{"compound": "Ni(CO)₄(ads) → Ni(CO)₃(ads) + CO(ads) on NiAl(110) (Al/Ni termination, Al precoverage 12.8 nm⁻²)", "system": "0.94 nm² of surface per periodic cell", "method": "harmonic transition-state theory on optB88-vdW//rev-vdW-DF2", "remark": "the same calculation in rev-vdW-DF2 missed its lab check on clean surfaces' barriers; the surface itself rearranges; the saddle has no imaginary mode on a rigid slab", "log₁₀(k_−1/s⁻¹), reverse step, per site with θ = 1 for each reacting adsorbate, T = 300 °C": 5.2}
{"compound": "surface reaction SiH₃Cl* → SiH₃* + Cl* on silicon-terminated Mo₃Si(110) precovered with 3.7 N(CH₃)₂/nm²", "system": "1.35 nm² of surface per periodic cell", "method": "harmonic transition-state theory on RPBE//rev-vdW-DF2", "remark": "the layer rearranges into a higher form than its reference, and a lower one may exist; the search may have missed a lower arrangement of the layer", "log₁₀(k_−1/s⁻¹), reverse step, per site with θ = 1 for each reacting adsorbate, T = 300 °C": 13.1, "log10 of the reactive sticking coefficient at 300 °C, neglecting site blocking by the layer": -9.8}
{"compound": "reaction CoCl₂* + Si* -> CoCl* + SiCl* on silicon-terminated CoSi₂(111) precovered with 16.1 Si/nm²", "system": "1.12 nm² of surface per periodic cell", "method": "harmonic transition-state theory on RPBE//rev-vdW-DF2", "remark": "the barrier may be too low, as DFT didn't follow the whole path; DFT didn't follow the whole path", "log₁₀(k_−1/s⁻¹), reverse step, per site with θ = 1 for each reacting adsorbate, T = 300 °C": 8.8}
{"compound": "the reaction Pt(CH3)(Cp)* → Pt(CH3)* + (Cp)* on Pt(111)", "method": "harmonic transition-state theory on rev-vdW-DF2", "remark": "this method missed its lab check on barriers; the saddle has no imaginary mode on a rigid slab", "log₁₀(k_−1/s⁻¹), reverse step, per site with θ = 1 for each reacting adsorbate, T = 300 °C": 8.0}
{"compound": "the reaction BH3* → BH2* + H* on Mo(321) precovered with 3.6 N(CH3)2 per nm²", "system": "1.11 nm² cell", "method": "harmonic transition-state theory on rev-vdW-DF2", "remark": "this method missed its lab check on clean surfaces' barriers; the layer rearranges into a higher form than its reference, and a lower one may exist", "log₁₀(k_−1/s⁻¹), reverse step, per site with θ = 1 for each reacting adsorbate, T = 300 °C": 8.0}
{"compound": "CCCCC* → CCCC* + C* on Al/Co-terminated CoAl(110)", "method": "harmonic transition-state theory on rev-vdW-DF2", "remark": "this method missed its lab check on barriers", "log₁₀(k_−1/s⁻¹), reverse step, per site with θ = 1 for each reacting adsorbate, T = 300 °C": -2.2}
{"compound": "surface reaction SiH₃N(C(CH₃)(NCH(CH₃)₂))(CH(CH₃)₂)(ads) → SiH₂N(C(CH₃)(NCH(CH₃)₂))(CH(CH₃)₂)(ads) + H(ads) on Co(0001)", "method": "harmonic transition-state theory on optB88-vdW//rev-vdW-DF2", "remark": "the same calculation in rev-vdW-DF2 missed its lab check on barriers; the path may rise further; it probably has a faster way to split; only an estimate, as no saddle converged; further bonds break past the saddle", "log₁₀(k_−1/s⁻¹), reverse step, per site with θ = 1 for each reacting adsorbate, T = 300 °C": -6.3, "log10 of the reactive sticking coefficient at 300 °C": -1.2}
{"compound": "surface decomposition of Ru(C₆H₆)(1,3-cyclohexadiene)* to Ru(cyclo[CCHCHCHCHCH])(1,3-cyclohexadiene)* + H* on Ru(0001) bearing 2.5 CN per nm²", "system": "1.59 nm² cell, chd: 1,3-cyclohexadiene", "method": "harmonic transition-state theory on optB88-vdW//rev-vdW-DF2", "remark": "the same calculation in rev-vdW-DF2 missed its lab check on clean surfaces' barriers; an adsorbate's ring lies on the surface, and has nearly left its metal", "log₁₀(k_−1/s⁻¹), reverse step, per site with θ = 1 for each reacting adsorbate, T = 300 °C": -16.1}
{"compound": "HCl* decomposition into Cl* + H* on aluminum/iridium-terminated IrAl(110) with 7.8 Cl per nm² already adsorbed", "system": "1.02 nm² of surface per periodic cell", "method": "harmonic transition-state theory on r2SCAN+rVV10//rev-vdW-DF2", "remark": "the same calculation in rev-vdW-DF2 missed its lab check on clean surfaces' barriers; the layer rearranges into a higher form than its reference, and a lower one may exist; the barrier may be too high, as the path starts above the reactants' lowest state", "log₁₀(k_−1/s⁻¹), reverse step, per site with θ = 1 for each reacting adsorbate, T = 300 °C": 5.2}
{"compound": "Al(CH₃)₃* → Al(CH₃)₂* + CH₃* on Rh(100)", "method": "harmonic transition-state theory on rev-vdW-DF2", "remark": "this method missed its lab check on barriers; it probably has a faster way to split", "log₁₀(k_−1/s⁻¹), reverse step, per site with θ = 1 for each reacting adsorbate, T = 300 °C": 9.7, "log10 of the reactive sticking coefficient at 300 °C": 0.0}
{"compound": "the reaction NiCl2* → NiCl* + Cl* on Si-terminated NiSi2(111) precovered with 7.8 H per nm²", "system": "1.15 nm² cell", "method": "harmonic transition-state theory on r2SCAN+rVV10//rev-vdW-DF2", "remark": "the same calculation in rev-vdW-DF2 missed its lab check on clean surfaces' barriers; an adsorbed state may be short-lived; the layer rearranges into a higher form than its reference, and a lower one may exist", "log₁₀(k_−1/s⁻¹), reverse step, per site with θ = 1 for each reacting adsorbate, T = 300 °C": 5.5}
{"compound": "SiH₂I₂* → SiHI₂* + H* on Co/Si-terminated CoSi(100) with 1.9 Cp/nm² preadsorbed", "system": "1.56 nm² of surface per periodic cell", "method": "harmonic transition-state theory on optB88-vdW//rev-vdW-DF2", "remark": "the same calculation in rev-vdW-DF2 missed its lab check on clean surfaces' barriers", "log₁₀(k_−1/s⁻¹), reverse step, per site with θ = 1 for each reacting adsorbate, T = 300 °C": 10.0, "log10 of the reactive sticking coefficient at 300 °C, neglecting site blocking by the layer": 0.0}
{"compound": "reaction Zr(C2H5)CpCl2* → ZrCpCl2* + C2H5* on Al-terminated D023-ZrAl3(110)", "method": "harmonic transition-state theory on r2SCAN+rVV10//rev-vdW-DF2", "remark": "the same calculation in rev-vdW-DF2 missed its lab check on barriers", "log₁₀(k_−1/s⁻¹), reverse step, per site with θ = 1 for each reacting adsorbate, T = 300 °C": 6.9}
{"compound": "the reaction SiH2I2* → SiH2I* + I* on Ru/Si-terminated CsCl-type RuSi(110) precovered with 6.2 CO per nm²", "system": "0.97 nm² cell", "method": "harmonic transition-state theory on RPBE//rev-vdW-DF2", "remark": "the saddle has no imaginary mode on a rigid slab", "log₁₀(k_−1/s⁻¹), reverse step, per site with θ = 1 for each reacting adsorbate, T = 300 °C": -6.9, "log10 of the reactive sticking coefficient at 300 °C, neglecting site blocking by the layer": -22.7}
{"compound": "elementary step *Ir(hfac)(CO) → *Ir(CO) + *hfac over Ir(100)", "system": "hfac: hexafluoroacetylacetonate", "method": "harmonic transition-state theory on r2SCAN+rVV10//rev-vdW-DF2", "remark": "the same calculation in rev-vdW-DF2 missed its lab check on barriers; the barrier may be too low, as DFT didn't follow the whole path", "log₁₀(k_−1/s⁻¹), reverse step, per site with θ = 1 for each reacting adsorbate, T = 300 °C": 5.9}
{"compound": "reaction Ti(CH3)2Cp2* → Ti(CH2)(CH3)Cp2* + H* on Si/Ti-terminated Ti5Si3(0001)", "method": "harmonic transition-state theory on rev-vdW-DF2", "remark": "this method missed its lab check on barriers; a bond is so stretched that an adsorbate may be little more than its pieces; the program warned about an electronic state; an adsorbate's ring lies on the surface, and has nearly left its metal; only an estimate, as no saddle converged", "log₁₀(k_−1/s⁻¹), reverse step, per site with θ = 1 for each reacting adsorbate, T = 300 °C": -8.8}
{"compound": "elementary step Si₂H₆(ads) + Br(ads) → SiH₃SiH₂(ads) + HBr(ads) on Si-terminated NbSi₂(101̄2) at a precoverage of 6.5 Br nm⁻²", "system": "1.53 nm² of surface per periodic cell", "method": "harmonic transition-state theory on r2SCAN+rVV10//rev-vdW-DF2", "remark": "the same calculation in rev-vdW-DF2 missed its lab check on clean surfaces' barriers; the surface itself rearranges; the layer rearranges into a higher form than its reference, and a lower one may exist; an adsorbed state may be short-lived; the barrier may be too high, as the path starts above the reactants' lowest state", "log₁₀(k_−1/s⁻¹), reverse step, per site with θ = 1 for each reacting adsorbate, T = 300 °C": -4.5}
{"compound": "the reaction Si3H8* → SiH3SiH2SiH2* + H* on Si-terminated tetragonal MoSi2(112) precovered with 6.5 Br per nm²", "system": "1.24 nm² cell", "method": "harmonic transition-state theory on optB88-vdW//rev-vdW-DF2", "remark": "the same calculation in rev-vdW-DF2 missed its lab check on clean surfaces' barriers; the surface itself rearranges; the layer rearranges into a higher form than its reference, and a lower one may exist; the layer has a lower arrangement that the search missed", "log₁₀(k_−1/s⁻¹), reverse step, per site with θ = 1 for each reacting adsorbate, T = 300 °C": 3.1}
{"compound": "the reaction Si3H8* → SiH3SiH2SiH2* + H* on Si-terminated tetragonal WSi2(112) precovered with 14.5 Si per nm²", "system": "1.24 nm² cell", "method": "harmonic transition-state theory on r2SCAN+rVV10//rev-vdW-DF2", "remark": "the same calculation in rev-vdW-DF2 missed its lab check on clean surfaces' barriers; the surface itself rearranges; an adsorbed state may be short-lived; the barrier may be far too high, as the path may not begin at the reactant's lowest pose; the search may have missed a lower arrangement of the layer", "log₁₀(k_−1/s⁻¹), reverse step, per site with θ = 1 for each reacting adsorbate, T = 300 °C": -4.6}
{"compound": "Ti(NH₂)(HI)I₂(a) → Ti(NH₂)I₂(a) + HI(a), TiN(100), N/Ti termination", "method": "harmonic transition-state theory on RPBE//rev-vdW-DF2", "remark": "no saddle was found on the path", "log₁₀(k_−1/s⁻¹), reverse step, per site with θ = 1 for each reacting adsorbate, T = 300 °C": 12.1}
{"compound": "elementary step SiH₃CH₃* → SiH₂CH₃* + H* on the Ni/Si-terminated NiSi(111) surface precovered by 0.6 iPr-dad nm⁻²", "system": "1.54 nm² cell, iPr-dad: 1,4-diisopropyl-1,4-diazabutadiene", "method": "harmonic transition-state theory on RPBE//rev-vdW-DF2", "remark": "the saddle is mainly another motion than the bond's breaking", "log₁₀(k_−1/s⁻¹), reverse step, per site with θ = 1 for each reacting adsorbate, T = 300 °C": 0.2, "log10 of the reactive sticking coefficient at 300 °C, neglecting site blocking by the layer": -8.1}
{"compound": "Ni(cyclo[CCHCHCHCH])(CH₂CHCH₂)* → Ni(CH₂CHCH₂)* + cyclo[CCHCHCHCH]* on Al-terminated Ni₂Al₃(101̄1)", "method": "harmonic transition-state theory on rev-vdW-DF2", "remark": "this method missed its lab check on barriers", "log₁₀(k_−1/s⁻¹), reverse step, per site with θ = 1 for each reacting adsorbate, T = 300 °C": 7.0}
{"compound": "the reaction SiH2I2* → SiHI2* + H* on Si-terminated C54-TiSi2(111) precovered with 5.9 I per nm²", "system": "1.36 nm² cell", "method": "harmonic transition-state theory on RPBE//rev-vdW-DF2", "remark": "the surface itself rearranges; the layer rearranges into a higher form than its reference, and a lower one may exist; the layer has a lower arrangement that the search missed; only an estimate, as no saddle converged", "log₁₀(k_−1/s⁻¹), reverse step, per site with θ = 1 for each reacting adsorbate, T = 300 °C": 4.4}
{"compound": "reaction W(C6H6)2* + O* → W(cyclo[CCHCHCHCHCH])(C6H6)* + OH* on W(110)", "method": "harmonic transition-state theory on optB88-vdW//rev-vdW-DF2", "remark": "the same calculation in rev-vdW-DF2 missed its lab check on barriers; an adsorbate's ring lies on the surface, and has nearly left its metal", "log₁₀(k_−1/s⁻¹), reverse step, per site with θ = 1 for each reacting adsorbate, T = 300 °C": -25.8}